ScPd7Sb2 (space group I4/mmm) was studied in r2SCAN, where its states at the Fermi level per eV per atom of its element (Sc 3d) equals 0.33, its states at the Fermi level per eV per atom of its element (Pd 4d) equals 0.13, its states at the Fermi level per eV per atom of its element (Sb 5s) equals 0.033 and its states at the Fermi level per eV per atom of its element (Sb 5p) equals 0.44.